compound	space group	functional	density of electronic states at ε<sub>F</sub> [per eV per atom]
orthorhombic ScPtSi<sub>3</sub>	No. 65	r²SCAN	0.24
tetragonal RuZn<sub>4</sub>	No. 87	r²SCAN	0.27
CaRuGa	P4/nmm	r²SCAN	0.53
YIr2Al5	Immm	r²SCAN	0.43
Ni3AuAs8	R-3	r²SCAN	0.29
monoclinic Sr<sub>3</sub>PtSn<sub>3</sub>	No. 12	r²SCAN	0.33
cubic TiPdAuIn	No. 216	r²SCAN	0.56
orthorhombic Y<sub>3</sub>Co<sub>6</sub>Sn<sub>5</sub>	No. 71	r²SCAN	0.64
tetragonal TaNiPd<sub>6</sub>	No. 139	r²SCAN	0.34
monoclinic FeCo<sub>2</sub>Pd<sub>6</sub>	No. 12	r²SCAN	0.63
trigonal Mg<sub>2</sub>Pd<sub>4</sub>In<sub>3</sub>	No. 164	r²SCAN	0.33
tetragonal Sc<sub>4</sub>NbZn<sub>5</sub>	No. 123	r²SCAN	0.66